## Zn₆Sb₃BrCl₂ [P31m]
r2SCAN+D3(BJ) results
E_form: -0.32 eV per atom

## Zr₂AgNi [P4/mmm]
WC results
E_form: -0.21 eV per atom

## AlGa₂Sb₃Te₉, ultrathin sheet
LDA results
E_form: -0.12 eV per atom

## TaVS5 [I4mm]
PBEsol results
E_form: -0.41 eV per atom